Computed values

- gas-phase dissociative electron attachment e⁻ + Mo(MeCp)(CO) → Mo(CO)⁻ + MeCp: r²SCAN-D4//ωB97X-D3(BJ) (remark: not checked against measurements; a ground state's spin is unsure) thermodynamic threshold energy at 0 K 3.03 eV
- defect complex of N_O and F near the interface of amorphous Al2O3 on amorphous InGaZnO4, d_int = 0.2 Å (in a-InGaZnO4, from interface #1): hybrid DFT (HSE06) (remark: one site in one model) total spin moment in charge state -2 0.00 μ_B
- Ruddlesden-Popper phase Sr3Ti2O7, (001) film at +2% biaxial strain, space group Cmc21: DFT (PBEsol) (remark: not checked against measurements; functionals give different space groups) calculated E_gap 2.11 eV
- gaseous SiF2(NCO), name: difluoro(isocyanato)silicon: B2GP-PLYP-D3(BJ)//ωB97X-D3(BJ) (remark: not checked against measurements) vertical ionization energy 9.77 eV, adiabatic ionization energy 8.25 eV, vertical first electron affinity 1.60 eV, electron affinity E(optimized neutral) − E(optimized anion) 2.50 eV, VDE (anion) 3.41 eV
- Si2N2O (Cmc21), O on N's site next to interstitial H, charge -1, spin 1/2, about C1 symmetry, nucleus: Si with 1 O at 1.76 Å, 3 N at 1.77 to 1.82 Å and 1 Si at 2.48 Å, with the most spin: hybrid DFT (HSE06) (remark: this charge is never the stable one) spin-up minus spin-down electron count in the atom's Voronoi cell 0.309 electrons, s-orbital spin population in the atom's PAW sphere 0.049 electrons, integrated p spin density inside the atomic PAW sphere 0.074 electrons, atomic d spin population ρd (PAW sphere) 0.027 electrons
- Si(111) with one H on each top Si atom, etch step (*Si)3SiH + H2O(g) → (*Si)2SiH(OH) + *SiH (H2O breaking the Si-Si back bond), 1.15 nm² slab cell: RPBE//r²SCAN+rVV10 (remark: r2SCAN+rVV10 missed its lab check on barriers) ΔE‡ relative to the adsorbed state 2.00 eV, TS energy relative to separated reactants 2.09 eV, barrier height for the reverse reaction 1.45 eV, effective barrier, defined as the largest rise from any state to a later state 2.09 eV
- methylated amorphous SiO2 with 2.8 × 10¹⁴ Si-CH3/cm² and 1.4 × 10¹⁴ OH/cm² (SiOCH model), reaction O-[C4H12NSi]* + RuCp2 → O-Ru(C5H5)* + [C4H12NSi]C5H5 (RuCp2 = bis(cyclopentadienyl)ruthenium) at a full inhibitor layer of bis(dimethylamino)dimethylsilane (bound by SiMe2(NMe2)2 + H* → SiC4H12N* + C2H7N; 0.7 per nm²), at a gas pressure of 10 Pa, in a 1.45 nm² simulation cell: transition-state theory on ωB97M-V//r²SCAN+rVV10 (remark: not checked against measurements; a higher saddle may lie on the way; one patch of a glass that a learned potential made; the slab may have a lower form; with estimated vibrations) log k (base 10, k in s⁻¹) for the surface reaction from the adsorbed state at 250 °C -23.9
- wurtzite GaN with 33.3% In on the cation sublattice, no applied stress, one quasirandom Ga32In16N48 supercell, lowest-energy route found for polarity inversion of 48 f.u., path unconstrained: r²SCAN+rVV10 cell volume per cation at the saddle point 25.75 Å^3, ratio of lattice constants c/a at the transition state 1.639, calculated E_gap (at the transition state) 1.18 eV
- SiMe3Cl adsorbed on bare bixbyite In2O3(111), coverage 0.56 per nm², reacted: split into SiC3H9 (on O) and Cl (on In), 1 Si-Cl bond opened: HSE06-D3//r²SCAN+rVV10 (remark: not checked against measurements; other products may be lower) reaction energy for chemisorption from the gas, with reaction at the surface (negative = exothermic) -3.08 eV
- Cl adatom overlayer on Rh(211), slab cell with a surface area of 1.07 nm²: r²SCAN+rVV10//rev-vdW-DF2 (remark: the slab's lower magnetic state isn't used) E_f per adsorbate at 0.9 nm⁻² (average, referenced to Cl2(g)) -2.74 eV, E_f per adsorbate at 3.7 nm⁻² (average, referenced to Cl2(g)) -2.59 eV, E_f per adsorbate at 5.6 nm⁻² (average, referenced to Cl2(g)) -2.46 eV, E_f per adsorbate at 7.5 nm⁻² (average, referenced to Cl2(g)) -2.32 eV, E_f per adsorbate at 9.4 nm⁻² (average, referenced to Cl2(g)) -2.06 eV
- melt-quenched amorphous InGaZnO4 (quench rate 3 K/ps), In atom (neighbours O at 2.19, 2.20, 2.22, 2.24 and 2.32 Å; nearest metal Zn at 3.05 Å; 1.97 Å from the defect) with the most spin in its sphere at an O vacancy (charge +1; the missing O was bonded to 2 In and 1 Ga; nearest metals In at 2.0 Å, Ga at 2.0 Å, In at 2.1 Å, Ga at 3.3 Å and Zn at 3.5 Å): DFT (r2SCAN) (remark: not checked against measurements; a learned potential made the glass; it may ionize in a larger cell; this method's Ga and In couplings were 30 to 70% too small in two measured radicals; the isotropic part lacks core polarization; this form is never the stable one in HSE06) isotropic part of the ¹¹⁵In hyperfine tensor 3408 MHz, principal hyperfine parameter Aii of ¹¹⁵In (smallest in magnitude) 3343 MHz, principal value of A(¹¹⁵In) with the second-largest magnitude 3347 MHz, largest-magnitude principal value of the ¹¹⁵In hyperfine tensor 3534 MHz
- the gas-phase dissociative ionization e⁻ + HfCl3(O2CH) → HfCl2(O2CH)⁺ + Cl + 2 e⁻: ωB97M-V//ωB97X-D3(BJ) (remark: not checked against measurements) thermodynamic threshold energy at 0 K 11.84 eV
- reaction Mo(N(CH3)2)4* → Mo(N(CH3)2)3* + N(CH3)2* on Mo(110) precovered with 1.7 N(CH3)2 per nm², slab cell with a surface area of 1.75 nm²: r²SCAN+rVV10//rev-vdW-DF2 (remark: the same calculation in rev-vdW-DF2 missed its lab check on clean surfaces' barriers) activation barrier relative to the adsorbed reactant 0.06 eV, energy of the activated complex relative to the reactant in the gas phase -3.92 eV, ΔEa,app (covered − clean), with gas-phase reference states 0.43 eV
- gas-phase ion-pair formation e⁻ + CpH → C5H5⁺ (SMILES [C]1=CCC=C1) + H⁻ + e⁻, parent molecule: cyclopentadiene: PBE0-D3(BJ)//ωB97X-D3(BJ) (remark: not checked against measurements) thermodynamic threshold energy at 0 K 12.39 eV
- gas-phase dissociation 4-FC6H4NH2 → C6H5FN (SMILES [NH]c1ccc(F)cc1) + H, parent molecule: 4-fluoroaniline: CCSD(T)//ωB97X-D3(BJ) (remark: not checked against measurements) BDE at 0 K 3.84 eV
- cubic indium antimonide InSb (#216), (111) intrinsic stacking fault: LDA on r²SCAN geometries fault energy per unit area 37.4 mJ/m²
- 3C-SiC, Cl_{C} defect, most stable geometry for each charge state: DD-r²SCAN (remark: not checked against measurements) diagonal component of the isotropic elastic dipole tensor, P11 = P22 = P33 (charge state +1, EF at VBM, positive for lattice expansion) 15.9 eV
- cubic Y2O3 (Ia-3), F migration by the vacancy mechanism, path: the lowest for long-range travel, on O's site, paired with a vacancy of O, charge +1: DFT (r2SCAN) (remark: a rival form or path lies close; not checked against measurements) migration barrier at a hydrostatic volumetric strain of -1.5% 2.063 eV, migration barrier at a hydrostatic volumetric strain of +1.5% 2.073 eV, minimum hopping barrier among orientations at ε_biaxial = -2% in the (001) plane 1.953 eV, diffusion barrier for the most favourable orientation under uniaxial [110] loading, strain -1% 2.038 eV, diffusion barrier for the most favourable orientation under uniaxial [110] loading, strain +1% 2.014 eV
- wurtzite AlN with La on 8.33% of the cation sites, (0001) film at -2% biaxial strain, one quasi-random Al44La4N48 cell, single domain: DFT (PBEsol) (remark: not checked against measurements) elastic stiffness C11 337 GPa, elastic stiffness C12 157 GPa, elastic stiffness C13 114 GPa, elastic stiffness C33 351 GPa, elastic stiffness C44 81 GPa
- interstitial O at the coincidence interface of RhAl(110) with O-terminated α-quartz SiO2(0001), one solute per 1.25 nm² of interface, lattice-matched at 10:6 surface cells with a 0° twist, mismatch strain of 0.9% and -1.1% taken up by SiO2: RPBE (remark: the same calculation in r2SCAN missed its lab check; an idealized interface, with no sites tried inside the SiO2; the partner has distorted; the conductor would break within itself first; the fracture surfaces are metastable; the bare oxygen-rich face may have a lower form) Rice-Wang change in cleavage work per impurity atom (negative when embrittling), impurity left on the RhAl side of the cleaved interface -1.17 eV
- Pca2₁ Hf0.5Zr0.5O2, (111) film, +1% biaxial strain, Hf16Zr16O64 SQS cell, homogeneous polarization switching via the tetragonal phase: r²SCAN+rVV10 (remark: this method missed its lab check; real films switch at far lower fields) forward-switching intrinsic Ec, from the steepest gradient of the energy–polarization path 14.1 MV/cm, backward intrinsic coercive field (maximum-slope estimate from the switching path) 14.0 MV/cm
- neutral F atom interacting with a neutral Ru atom in vacuum, lowest-energy state found, separate α and β spatial orbitals: scalar-relativistic Hartree-Fock (remark: unlike r2SCAN's) twice the total spin projection (2S_z) at 0.6 Å 3, twice the total spin projection (2S_z) at 0.7 Å 3, twice the total spin projection (2S_z) at 0.8 Å 3, twice the total spin projection (2S_z) at 0.9 Å 3, twice the total spin projection (2S_z) at 1 Å 3, twice the total spin projection (2S_z) at 1.1 Å 3
- uncovered (0001) face of ruthenium, C atom (bonded to O and 2 C, and to Ru of the surface; one of 2 alike) of intact adsorbed acetylacetone (enol), coverage 0.99 × 10¹⁴ cm⁻²: r²SCAN+rVV10 interatomic distance between bonded C and O atoms 1.41 Å, shortest C–C bond length 1.43 Å, d_max(C–C) 1.50 Å, interatomic distance of the C-Ru bond (adsorbate to substrate) 2.26 Å, perpendicular height above the outermost heavy atom of the adsorbate-free substrate 2.1 Å
- polar orthorhombic (Pca21) ZrO2 with Ce on 6.25% of the cation sites, (111) film at -1% biaxial strain, one quasi-random Zr30Ce2O64 cell: r²SCAN+rVV10 (remark: not checked against measurements) average low-frequency dielectric constant at constant strain 25.7, low-frequency dielectric constant along the growth direction at constant strain 26.4, one third of the trace of the optical dielectric tensor 5.19, εa at fixed strain (static, long axis) 21.8, static relative permittivity εr along the b axis at constant strain 27.0, εcc(0) at fixed strain, c being the polar axis 28.3
- In-Ga-Zn oxide (amorphous, 4:1:1 metal atomic ratio), hydroxyl's O at interstitial H (charge +1): LAK with a full core hole on r²SCAN geometries (remark: such values missed their lab check; a learned potential made the glass; some sites aren't minima in HSE06; some sites include a lasting rearrangement of the glass) shift of the onset of the O K-edge absorption (relative to the same atom without the defect, mean over the 3 sites where it's bonded to 2 In) 2.08 eV, ΔE_onset at the O K absorption edge (same atom, with defect minus without), mean over the 5 sites with 2 In + 1 Zn coordination 1.86 eV, shift of the onset of the O K-edge absorption (relative to the same atom without the defect, mean over the 5 sites where it's bonded to 3 In) 2.24 eV, first-moment (centroid) shift ΔE of the O K-edge absorption versus the same atom in the defect-free host, mean for 16 sites 1.07 eV, O K-edge XANES centroid shift vs. the same atom without the defect (min of 16 sites) 0.76 eV, O K-edge absorption centroid shift relative to the same atom without the defect, maximum over 16 sites 1.36 eV
- wurtzite GaN (P63mc), Mo on Ga's site, charge +3: DFT (PBEsol) (remark: from a small supercell, whose images affect the defect strongly) on-site IFC of Mo (softest axis) 38.1 eV/Å², intermediate principal value of the onsite force-constant tensor Φii of the molybdenum atom 41.4 eV/Å², on-site force constant of Mo along the stiffest direction 41.4 eV/Å²
- gaseous OPh, name: phenoxyl radical: ωB97M-V//ωB97X-D3(BJ) (remark: not checked against measurements) vertical ionization energy 8.69 eV, vertical first electron affinity 2.09 eV, VDE (anion) 2.24 eV
- uncovered (111) face of iridium, C atom (bonded to 3 H and O) of intact adsorbed MeOH, coverage 0.98 × 10¹⁴ cm⁻²: PBEsol ΔSCF on r²SCAN+rVV10 geometries Fermi-referenced C 1s XPS binding energy calibrated to a single measured peak 285.83 eV
- the reaction Co(CO)3(NO)* → Co(CO)2(NO)* + CO* on Co(0001): harmonic transition-state theory on r²SCAN+rVV10//rev-vdW-DF2 (remark: the same calculation in rev-vdW-DF2 missed its lab check on barriers; a ligand is bound by another atom than usual; its magnetic state may differ from rev-vdW-DF2's; it probably has a faster way to split; no saddle, as the path falls straight to the products) log10 kf(200 °C) in s⁻¹ 12.8, log10 kf(300 °C) in s⁻¹ 12.7, log10 kf(400 °C) in s⁻¹ 12.6
- the gas-phase dissociation BCl2(NEtMe)⁻ → BCl(NEtMe)⁻ + Cl: ωB97M-V//ωB97X-D3(BJ) (remark: not checked against measurements; the ion is at best metastable; a dipole-bound anion wouldn't show in this basis) dissociation energy D_0 3.85 eV
- rutile SnO2, Nb_{Sn} defect, q = +1: DFT (r2SCAN) on-site IFC of Nb (softest axis) 18.2 eV/Å², intermediate principal value of the onsite force-constant tensor Φii of the niobium atom 24.1 eV/Å², on-site force constant of Nb along the stiffest direction 32.0 eV/Å²
- an adlayer of AlCl on Al-terminated Al3Ta(110), 1.4 nm² cell: RPBE//rev-vdW-DF2 (remark: not checked against measurements; at best metastable in rev-vdW-DF2) mean adsorption energy (per adsorbate, negative for favorable adsorption) at a surface density of 0.7 nm⁻² -1.16 eV, mean adsorption energy (per adsorbate, negative for favorable adsorption) at a surface density of 7.2 nm⁻² -1.46 eV, mean adsorption energy (per adsorbate, negative for favorable adsorption) at a surface density of 10.8 nm⁻² -1.16 eV, mean adsorption energy (per adsorbate, negative for favorable adsorption) at a surface density of 11.5 nm⁻² -1.02 eV